{"compound": "MgCaZnO3", "space_group": "#156", "method": "PBE0", "computed smallest direct gap [eV]": 4.147}